Computed values

| Compound | Symmetry | System | expt. | Method | Remark | Result |
|---|---|---|---|---|---|---|
| NbCuB | P-62m | - | - | GGA-PBEsol | - | elastic stiffness coefficient c33 388.1 GPa; elastic stiffness coefficient c44 194.3 GPa; Poisson's ratio (Hill) 0.248; speed of sound (longitudinal, polycrystalline) 7.330 km/s; polycrystalline shear wave velocity 4.244 km/s; Debye temperature Θ_D from the average sound velocity 626.9 K |
| ScInAl2N4 | P-4m2 | +1.6% isotropic strain within the (001) plane | - | SCAN | - | cell volume per atom 13 A^3/atom |
| Cu2Al3 | P-3m1 | - | - | EAM (force field) | without LO-TO splitting | highest-frequency Γ mode without LO–TO splitting 402 cm-1 |
| LiVS3 | P1 | - | - | GGA-PBEsol | doubtful: it relaxed to a cell whose proportions differ from the given one's by over 8% | computed E_gap 0.8 eV |
| PbSi6C | P-42m | - | - | r2SCAN meta-GGA | - | near-Fermi-level density of states (DOS, window half-width ≈ 0.2 eV) 0.137 states/eV per atom |
| cubic zinc telluride | - | +1.5% shear deformation between [001] and [110] | unstrained ZnTe (F-43m): band gap = 2.26 eV (298 K) | mBJ | - | computed E_gap 2.4 eV |
| V2NbCN2 | Imm2 | - | - | r2SCAN+SOC | - | near-Fermi-level density of states (DOS, window half-width ≈ 0.4 eV) 0.278 states/eV per atom |
| ScMn2Si2 | I4/mmm | - | - | MACE-MPA-0 (machine-learned potential) | - | bulk modulus B 114 GPa |